Computed values

## the reaction MoO2Cl2* → MoOCl2* + O* on Mo(110) precovered with 7.1 NH per nm², 1.12 nm² cell
harmonic transition-state theory on optB88-vdW//rev-vdW-DF2 results
remark: the same calculation in rev-vdW-DF2 missed its lab check on clean surfaces' barriers; the layer has a lower arrangement that the search missed; the layer rearranges into a higher form than its reference, and a lower one may exist; the search may have missed a lower arrangement of the layer; may be too fast, as any rise to the separated fragments isn't counted
log10 of the reactive uptake coefficient at 300 °C, excluding site blocking by the layer: 0.0

## dissociation of adsorbed RuO₂ into adsorbed RuO and O on O-precovered Ru(0001) (3.9 O atoms per nm²), lateral cell area: 1.02 nm²
harmonic transition-state theory on r2SCAN+rVV10//rev-vdW-DF2 results
remark: the same calculation in rev-vdW-DF2 missed its lab check on clean surfaces' barriers; the layer rearranges into a higher form than its reference, and a lower one may exist; any barrier to entering the layer is left out
log10 of the reactive uptake coefficient at 300 °C, excluding site blocking by the layer: 0.0